formula  case  functional  remark  result
Si(100)-(2×1) with the dangling bond of every dimer atom saturated by one F  C atom (in C6H16NSi; bonded to H, N and 2 C; one of 2 alike) of reacted SiH3(NiPr2) (split into C6H16FNSi (with F from the slab, with no bond to the surface) and H (on Si)), surface coverage 0.85 nm⁻²  r2SCAN+rVV10  other products may be lower  bond length C-H 1.09 Å; bond length C-N 1.48 Å; bond length C-C 1.53 Å; height above the adsorbate-free surface's top heavy atom 2.8 Å
hydroxylated anatase TiO2(001), with 4.7 terminal OH per nm²  C atom (bonded to 3 H and Si; one of 2 alike) of intact adsorbed SiMe2(NMe2)2, coverage 0.78 per nm²  r2SCAN+rVV10  the real surface's full reconstruction is left out; at best metastable, as a reacted form is lower  bond length C-H 1.09 Å; bond length C-Si 1.85 Å; height above the adsorbate-free surface's top heavy atom 1.6 Å